First-principles data

[HSE06 on r2SCAN geometries] low-density amorphous InGaZnO4 (5.24 g/cm³), Zn atom (bonded to 5 O; 2.73 Å from the defect) at interstitial H (charge -1; as H on metal; nearest metals Ga at 1.5 Å, Zn at 2.7 Å, Ga at 2.8 Å, Ga at 3.0 Å and In at 3.0 Å) (remark: such values missed their lab check; a learned potential made the glass; usually not the lowest form at this charge): nuclear quadrupole coupling constant C_Q of ⁶⁷Zn = -21.5 MHz